Simulation summary

Q: What does PBE0-D3(BJ)/SMD//B3LYP-D4 with no outer waters give for the formation of singlet trigonal bipyramidal [TaF(OH)4] from singlet octahedral [TaF(OH)4(H2O)] in aqueous solution (balancing H2O in the liquid state) (remark: not checked against measurements)?
A: The Gibbs energy change under standard-state conditions at 25 °C is 11.2 kJ/mol.

Task: estimate the binary-encounter-Bethe (BEB) theory on Hartree-Fock orbitals with an ωB97M-V threshold result for gaseous RhO(OH) (name: hydroxooxorhodium) (remark: not checked against measurements; Hartree-Fock's electronic state may differ from DFT's).
Answer: ⟨σ_ion v⟩ for Maxwellian electrons at kT_e = 2 eV 1.2e-16 m³/s, ⟨σ_ion v⟩ for Maxwellian electrons at kT_e = 3 eV 1.1e-15 m³/s, ⟨σ_ion v⟩ for Maxwellian electrons at kT_e = 5 eV 8e-15 m³/s and ⟨σ_ion v⟩ for Maxwellian electrons at kT_e = 10 eV 4.6e-14 m³/s

Task: estimate the PBEsol ΔSCF on HSE06 geometries result for an O atom (bonded to 2 Al at 1.70 to 1.73 Å with an angle of 133°; 1.5 Å from the defect's centre; 4.9 Å into the amorphous Al2O3 from the interface at the Ga face (0001) of Al0.25Ga0.75N) at an O vacancy (charge +1; spin moment 1 μB; 4.8 Å into the amorphous Al2O3 from the interface at the Ga face (0001) of Al0.25Ga0.75N) in a stack of Al2O3-on-Al0.25Ga0.75N heterostructure with (0001) substrate orientation (remark: atoms' shifts narrowly missed their lab check; one small model of the interface; the glass has partly ordered; atoms move off their sites).
Answer: initial-state part of the defect-induced O 1s BE shift (same atom, with vs. without the defect) 0.97 eV and final-state (screening) contribution to the O 1s binding energy shift relative to the same atom in the defect-free structure -0.31 eV

Q: What does transition-state theory on r2SCAN+rVV10 give for the reaction Si-H + HF → Si-F + H2 of one molecule with one Si-H bond in non-crystalline SiCN hydrogenated to 21 at.% H (cell formula Si46N32C26H28) (at one 1.49 Å bond picked as typical, with the attacked Si bonded to H at 1.49, N at 1.87, C at 1.88 and C at 1.98 Å, and the leaving H to 1 Si) (remark: not checked against measurements; the glass is a bond-switching model; this glass's gap and easiest reactions may be those of defects; may be several orders of magnitude too high; no tunnelling or back reaction)?
A: The log10(k/s⁻¹) at 25 °C, with the molecule already next to the bond is -12.7 and the log₁₀ k_eff (effective rate per bond in s⁻¹, equilibrium with 1 bar gas, 25 °C) is -12.8.